DFT results

ZrP [R3m], Sb substituting for P (site 2 of 2), 1 in 14
functional: PET-OMAD-S (machine-learned potential)
substitution energy: 2.56 eV

NbW2MoSe8 [Cm]
functional: r2SCAN+SOC
density of states within about 0.4 eV of the Fermi level: 0.256 states/eV per atom

Ti3N [P6_322, #182], neutral Ti vacancy defect (VTi), supercell size: 24 atoms, chemical potential limit: N-rich
functional: GGA-PBEsol
defect formation energy: 2.45 eV

In2Se [P6_3/mmc, #194], (0001) surface, 11.3 Å slab
functional: GGA-PBEsol
density of states within about 0.2 eV of the Fermi level: 0.392 states/eV per atom

PdZrSb2 [P4/nmm, #129], (100) surface, 6.3 Å slab
functional: r²SCAN
surface energy: 0.99 J/m2

PdCd3 [P6_3/mmc, #194]
functional: AM05
remark: doubtful: it includes the strain energy of another functional's geometry
energy of formation: -0.22 eV/atom

Cd4HgSe2Te3 [R3m, #160], (010) surface, 6.7 Å slab
functional: HSE
mean distance to the nearest neighbour: 2.687 Å
distance between the film's outermost nuclei: 5.086 Å
shortest distance between two atoms: 2.588 Å

CsRbSb2S4 [C2, #5], (100) surface, 11.8 Å slab
functional: HSE
electron affinity: 2.55 eV